Sr2AlBiO6 (#225), on the lattice of Sr2FeBiO6; DFT-PBEsol; average distance from each atom to its closest neighbor 2.148 Å; ⟨d⟩ from the Al site to its 6 NNs 1.947 Å
Co2NiAl (#139), +0.75% shear strain between [100] and [001]; DFT-PBEsol; average distance from each atom to its closest neighbor 2.484 Å; min. Ni–1NN distance 2.484 Å; longest center-to-vertex distance in the Ni coordination polyhedron 2.503 Å